With r²SCAN, we obtain for tetragonal SmFeSi (samarium iron silicide) in P4/nmm a permittivity at 633 nm (ε1) of 0.30 and a permittivity at 633 nm (ε2) of 14. Calculations on tetragonal LaPdPO in P4/nmm with r²SCAN yield a permittivity at 633 nm (ε1) of 7.7 and a permittivity at 633 nm (ε2) of 1.6. With r²SCAN, we obtain for hexagonal MgNi3B2 (magnesium nickel boride) in P6422 a permittivity at 633 nm (ε1) of -5.9 and a permittivity at 633 nm (ε2) of 22. With r²SCAN, we obtain for hexagonal Nd2Fe12P7 (neodymium iron phosphide) in P-6 a permittivity at 633 nm (ε1) of 1.5 and a permittivity at 633 nm (ε2) of 20. With r²SCAN, we obtain for cubic CaPd3Rh4O12 (calcium palladium rhodium oxide) in Im-3 a permittivity at 633 nm (ε1) of 8.9 and a permittivity at 633 nm (ε2) of 7.7. With r²SCAN, we obtain for hexagonal ThZn2 intermetallic in P6/mmm a permittivity at 633 nm (ε1) of -13 and a permittivity at 633 nm (ε2) of 33. With r²SCAN, we obtain for orthorhombic Hf3TiN2 (hafnium titanium nitride) in Amm2 a permittivity at 633 nm (ε1) of 4.6 and a permittivity at 633 nm (ε2) of 14. With r²SCAN, we obtain for monoclinic NdCo2B2 (neodymium cobalt boride) in P21/c a permittivity at 633 nm (ε1) of -1.7 and a permittivity at 633 nm (ε2) of 22. Calculations on orthorhombic HfNb intermetallic in Imma with r²SCAN yield a permittivity at 633 nm (ε1) of -3.9 and a permittivity at 633 nm (ε2) of 18. With r²SCAN, we obtain for cubic Mg4Pt7Ge6 (magnesium platinum germanide) in Im-3m a permittivity at 633 nm (ε1) of 3.1 and a permittivity at 633 nm (ε2) of 25. With r²SCAN+rVV10, we obtain for tetragonal CuGa2Te4 (copper gallium telluride) in P-42m a permittivity at 633 nm (ε1) of 7.7 and a permittivity at 633 nm (ε2) of 1.8. Calculations on Zr2Ni4AlSi3 in P-4m2 with r²SCAN yield a permittivity at 633 nm (ε1) of 2.7 and a permittivity at 633 nm (ε2) of 15.